DFT results

SrBa$_{7}$O$_{8}$ in P-6m2, #187 by HSE06 (remark: doubtful: it includes the strain energy of another functional's geometry) => BaO–SrO mixing energy (P63/mmc endmembers as reference) 10.75 meV atom⁻¹